First-principles data

## KNaH2 (P4/mmm)
PBEsol+D3 results
θ<sub>D</sub> from the mean sound velocity: 386.7 K

## triclinic Ga<sub>6</sub>AlInO<sub>12</sub> (#1)
MACE-MPA-0 (machine-learned potential) results
θ<sub>D</sub> from the mean sound velocity: 459.9 K